First-principles data

Calculations on the reactant complex of the gas-phase reaction Hf(CH3O)3Cp + B(OH)(OSiH3)2 → Hf(OB(OSiH3)2)(CH3O)3 + CpH (singlet; second reactant: a molecular model of boron's hydroxyl; surface modeled: silica) with r2SCAN-D4//ωB97X-D3(BJ) (remark: not checked against measurements) yield a H(298 K) − ΣH(free reactants, 298 K) of -75.7 kJ mol⁻¹. Calculations on the reactant complex (RC) for the insertion reaction IrF₆ + SiCl₂ → Ir(SiCl₂F)F₅ in the gas phase (quartet) with PBE0-D3(BJ)//ωB97X-D3(BJ) (remark: not checked against measurements; strong spin-orbit coupling is left out) yield a H(298 K) − ΣH(free reactants, 298 K) of -212.6 kJ mol⁻¹. With r2SCAN-D4//ωB97X-D3(BJ), we obtain for the product complex of the gas-phase protolysis Rh(acac)(cod) + HCl → Rh(cod)Cl + Hacac (singlet; Hacac: acetylacetone (enol), acac: acetylacetonate, cod: 1,5-cyclooctadiene) (remark: not checked against measurements) a H(298 K) − ΣH(free reactants, 298 K) of -45.8 kJ mol⁻¹. Calculations on the product complex of the gas-phase ligand exchange MoO2Cl2 + AlH3 → MoH(O)2Cl + AlH2Cl (singlet) with PW6B95-D3(BJ)//ωB97X-D3(BJ) (remark: not checked against measurements) yield a H(298 K) − ΣH(free reactants, 298 K) of -146.9 kJ mol⁻¹. Calculations on the product complex of the gas-phase reaction Si(CH3)2(N(CH3)2)2 + Si(OH)(NH2)3 → Si(CH3)2(N(CH3)2)(OSi(NH2)3) + HN(CH3)2 (singlet; second reactant: a molecular model of a silanol on nitride; surface modeled: silicon nitride) with PBE0-D3(BJ)//ωB97X-D3(BJ) (remark: not checked against measurements) yield a H(298 K) − ΣH(free reactants, 298 K) of -99.1 kJ mol⁻¹. Calculations on an intermediate species in the vapor-phase ligand exchange of MoOCl₄ with AlI₃ producing MoOCl₃I and AlClI₂ (singlet, with both the old and the new bonds) with r2SCAN-D4//ωB97X-D3(BJ) (remark: not checked against measurements) yield a H(298 K) − ΣH(free reactants, 298 K) of -60.4 kJ mol⁻¹. Calculations on the reactant complex of the gas-phase silylation MoCl4 + SiHCl3 → Mo(SiCl3)Cl3 + HCl (triplet) with r2SCAN-D4//ωB97X-D3(BJ) (remark: not checked against measurements) yield a H(298 K) − ΣH(free reactants, 298 K) of -7.2 kJ mol⁻¹. With PBE0-D3(BJ)//ωB97X-D3(BJ), we obtain for the reactant complex of the gas-phase ligand exchange Pt(MeCp)(CH3)3 + BCl3 → Pt(MeCp)(CH3)2Cl + BCl2CH3 (singlet) (remark: not checked against measurements) a H(298 K) − ΣH(free reactants, 298 K) of -56.6 kJ mol⁻¹. With PW6B95-D3(BJ)//ωB97X-D3(BJ), we obtain for the reactant complex of the gas-phase reaction Ru(EtCp)(dmpd) + Si(OH)4 → Ru(OSi(OH)3)(EtCp) + Hdmpd (singlet; second reactant: a molecular model of a silanol, in a model with no Si-H; surface modeled: silica; Hdmpd: 2,4-dimethyl-1,3-pentadiene, dmpd: 2,4-dimethylpentadienyl) (remark: not checked against measurements) a H(298 K) − ΣH(free reactants, 298 K) of -39.6 kJ mol⁻¹. Calculations on the product complex of the gas-phase silylation Sc(MeCp)3 + SiH4 → Sc(MeCp)2(SiH3) + MeCpH (singlet; MeCpH: 1-methylcyclopentadiene) with ωB97M-V//ωB97X-D3(BJ) (remark: not checked against measurements) yield a H(298 K) − ΣH(free reactants, 298 K) of 45.0 kJ mol⁻¹. Calculations on the reactant-side complex on the gas-phase pathway from Si(CH₃)₃(OCH₃) + cyclo[OSiH₂OSiH₂] to Si(CH₃)₃(OSiH₂OSiH₂OCH₃) (singlet; second reactant: a molecular model of a siloxane ring of two Si; surface modeled: silica) with ωB97M-V//ωB97X-D3(BJ) (remark: not checked against measurements) yield a H(298 K) − ΣH(free reactants, 298 K) of -31.9 kJ mol⁻¹. Calculations on the product complex of the gas-phase protolysis Ru(dmpd)2 + HCl → Ru(dmpd)Cl + Hdmpd (singlet; Hdmpd: 2,4-dimethyl-1,3-pentadiene, dmpd: 2,4-dimethylpentadienyl) with PW6B95-D3(BJ)//ωB97X-D3(BJ) (remark: not checked against measurements) yield a H(298 K) − ΣH(free reactants, 298 K) of -58.9 kJ mol⁻¹.